Computed values

Formula  Theory  Remark  EWF [eV]
crystalline Zr3AlN4 on amorphous Al2O3  r²SCAN  a learned potential made the glass; this method failed its lab check  5.126
crystalline Zr$_{3}$YC$_{4}$–ZrO$_{2}$ interface, interfacial oxygen 2 nm⁻²  r²SCAN  a learned potential made the glass; this method failed its lab check  3.649